Formula, Symmetry, System, Functional, Mean O 1s core-level shift due to screening [eV]
trigonal ZrGe2O6, P-31m, element: O, r²SCAN, 1.79